First-principles data

ωB97M-V//r2SCAN+rVV10 predicts that the etch step (*O)Si(OH)3 + H2O(g) + H2O(g) → *OH + H2O(g) + Si(OH)4(g) (H2O breaking the last Si-O back bond, with a second H2O as the proton's relay; once the site has reacted with 2 H2O) on α-cristobalite SiO2(101) with 4.9 single silanols per nm² (1.63 nm² cell) (remark: not checked against measurements) has an initial-state coadsorption energy E_coads for both molecules (negative values indicate binding) of -1.36 eV, an energy of the separated products relative to the separated reactants of 0.69 eV, an energy of reaction at the most favorable site found, from isolated reactants to desorbed products of 0.63 eV, a reaction energy from the separated reactants to the adsorbed products, before desorption of -1.08 eV and a ΔE_des for both gaseous products of 1.77 eV.